First-principles data

Calculations on half-Heusler YNiBi (F-43m) with revPBE yield a polycrystalline shear modulus in the Voigt-Reuss-Hill approximation of 47.11 GPa, a VRH-averaged elastic modulus E of 117.1 GPa, an elastic modulus C11 of 155.3 GPa, an elastic modulus C12 of 36.21 GPa and an elastic modulus C44 of 40.25 GPa.
Calculations on AuSbTeSe (R3m, no. 160) with PET-OMAD-S (machine-learned potential) yield a polycrystalline shear modulus in the Voigt-Reuss-Hill approximation of 22.45 GPa, a VRH-averaged elastic modulus E of 61.38 GPa, an elastic modulus C11 of 112.0 GPa, an elastic modulus C12 of 61.92 GPa, an elastic modulus C13 of 65.70 GPa and an elastic modulus C33 of 86.76 GPa.